Simulation summary

With r2SCAN meta-GGA, we obtain for trigonal potassium dithionate (K2S2O6) (space group P321) a net magnetic moment μ of 0.00 μB per atom.

With r2SCAN+rVV10, we obtain for cubic Cs2ScGaBr6 (space group Fm-3m) a net magnetic moment μ of 0.00 μB per atom.

Calculations on tetragonal Na2HgF2 (space group I4/mmm) with r2SCAN+rVV10 yield a net magnetic moment μ of 0.00 μB per atom.

Calculations on trigonal Li2MgO2 (space group P-3m1) with r2SCAN meta-GGA yield a net magnetic moment μ of 0.00 μB per atom.